DFT results

Task: estimate the ωB97X-D3(BJ) result for gaseous Se(NEtMe)(OH)⁻ (doublet, anion of: (ethylmethylamido)(hydroxo)selenium).
Answer: d(Se–N) 1.984 angstrom, d(Se–O) 2.093 angstrom and ∠N–Se–O 152 °

Q: What does ωB97X-D3(BJ) give for gaseous Se(NMe2)(OH)⁺ (doublet, cation of: (dimethylamido)(hydroxo)selenium)?
A: The d(Se–N) is 1.776 angstrom, the d(Se–O) is 1.738 angstrom and the ∠N–Se–O is 100 °.

Q: What does ωB97X-D3(BJ) give for gaseous Se(NMe2)(OH) (name: (dimethylamido)(hydroxo)selenium)?
A: The d(Se–N) is 1.791 angstrom, the d(Se–O) is 1.815 angstrom and the ∠N–Se–O is 103 °.

Task: estimate the PBE0-D3(BJ) result for gaseous Se(NHtBu)2.
Answer: R(Se-N), central atom-ligand 1.829 angstrom, IAO charge on the central Se 0.44 e and central-atom Se charge from Bader charge analysis 0.74 e